First-principles data

We ran GGA-PBEsol on tetragonal Y2Pd2Pb (No. 127) (-0.5% uniaxial strain along [001]) (remark: doubtful) and found that its electronic density of states near the Fermi level (within about 0.2 eV) is 0.562 states/eV per atom and its E_strain is 0.141 meV/atom.

When WTiO4 (Cmmm) (+3% uniaxial strain along [001]) is calculated with GGA-PBE, the electronic density of states near the Fermi level (within about 0.2 eV) is 0.651 states/eV per atom and the uniaxial stress σ (positive in tension) is 6.883 GPa.